At the LDA level, monoclinic SnTiS3Se in #6 (remark: doubtful: it includes the strain energy of another functional's geometry) shows a formation enthalpy of -0.81 eV atom⁻¹.
At the HSE06 level, orthorhombic CdSrBaAs2 in #36 (remark: without LO-TO splitting) shows a highest phonon wavenumber at q = 0 (without LO–TO splitting) of 175 cm-1.
At the r²SCAN+SOC level, rhombohedral ordered Sn0.875Si0.125 in #160 (+1.5% biaxial strain in the (11-20) plane) shows a density of states within about 0.2 eV of the Fermi energy of 0.051 states/eV per atom.
According to HSE06, trigonal LaCd2S3 in #164 has a cell volume per atom of 22.3 Å³ per atom.